Vacancy-assisted Nb migration in cubic purple plague (AuAl2) in Fm-3m, no. 225 (substituting for Al, as a complex with a vacant Al site) was studied in optB86b-vdW on r2SCAN geometries (remark: the same calculation in r2SCAN missed its lab check), where its activation energy for diffusion with a frozen-in vacancy concentration equals 0.90 eV.